We ran SOGGA on rhombohedral CoPt3 (R-3m) and found that its calculated energy band gap is 0.00 eV.

When the (11-20) surface of hexagonal CaZnGe (P6_3/mmc) (4.2 Å thin film) is calculated with DFT-HSE06, the calculated energy band gap is 0.27 eV.